DFT results

compound, space group, functional, volume [Å³/atom]
tetragonal BiTi, P4/nmm, SCAN+rVV10, 24